When a 2D sheet of tin copper oxide (SnCuO₂) in No. 99 (2 layers) is calculated with PBE+D3 (remark: doubtful), the workfunction is 4.78 eV.
We ran PBEsol on the (0001) C40 tantalum disilicide surface in No. 180 (13.1 Å film) and found that its workfunction is 4.27 eV. In the lab, TaSi2 (P6222) shows a work function of 4.71 eV (298 K).
We ran PBEsol on the (111) intermetallic HfRh₃ surface in No. 221 (4.5 Å film) and found that its workfunction is 4.62 eV.
We ran LDA on a 2D sheet of ZnSiTe₃ in No. 160 (3 layers) (remark: doubtful) and found that its workfunction is 5.07 eV.
When the (100) surface of hafnium platinum germanide (HfPtGe₂) in No. 31 (5.7 Å film) is calculated with r²SCAN+SOC, the workfunction is 4.44 eV.
When the (100) surface of YCo2Ge2 in I4/mmm (7.8 Å film) is calculated with PBE, the workfunction is 4.07 eV.
When the (101̄0) intermetallic WAl₅ surface in No. 182 (12.6 Å film) is calculated with r2SCAN, the workfunction is 4.16 eV.
We ran r2SCAN on the (010) surface of cobalt nickel silicide (CoNiSi₂) in No. 26 (23.0 Å film) and found that its workfunction is 4.17 eV.